Computed values

crystal; theory; remark; N-H distance in the transition state (breaking bond) [Å]; magnitude of the transition state's imaginary frequency (rigid slab) [cm-1]; net Bader charge on the adsorbate in the transition state [e]; zero-point correction to the forward barrier [eV]
the reaction Hf(N(CH3)2)3(NH3)* → Hf(N(CH3)2)3(NH2)* + H* on Hf/N-terminated HfN(100); rev-vdW-DF2; the barrier may be too low, as DFT didn't follow the whole path; 1.28; 1135; -0.79; -0.08
H-transfer step from adsorbed NH3 to the Rh(100) surface, NH3* → NH2* + H*; rev-vdW-DF2; -; 1.43; 1097; -0.03; -0.16